{"compound": "Zr2Au", "space_group": "I4/mmm", "system": "(001) surface", "method": "r2SCAN+rVV10", "vacuum work function [eV]": 4.57}
{"compound": "TiP2", "space_group": "Pnma", "system": "(101) surface", "method": "DFT-r2SCAN", "vacuum work function [eV]": 4.43}